With r²SCAN+rVV10 with HSE06 band edges, we obtain for a Si substitutional on Te in tellurantimony (Sb$_2$Te$_3$) (at the 3a Wyckoff position, CN = 6 (Sb), d$_{avg}$ = 3.17 Å, Δμ$_i$ = 0 for all exchanged species, referenced to the pure elements) (remark: an unsure finite-size correction; not checked against measurements) a formation energy with the Fermi level at midgap of 1.32 eV and an equilibrium charge state for a mid-gap Fermi level of -2 e. With binary-encounter-Bethe (BEB) theory on Hartree-Fock orbitals with an ωB97M-V threshold, we obtain for gaseous MnCp(OH) (name: (cyclopentadienyl)(hydroxo)manganese) (remark: not checked against measurements; its ionization threshold is unsure; Hartree-Fock's electronic state may differ from DFT's) a total electron impact ionisation cross-section at 10 eV of 0.548 Å², a total electron impact ionisation cross-section at 12 eV of 1.31 Å², a total electron impact ionisation cross-section at 15 eV of 2.64 Å², a total electron impact ionisation cross-section at 20 eV of 5.63 Å², a total electron impact ionisation cross-section at 30 eV of 10.3 Å² and a total electron impact ionisation cross-section at 50 eV of 14.4 Å².